- Ta2VC3(10-12) surface (P-3m1): DFT-r2SCAN work function Φ 3.81 eV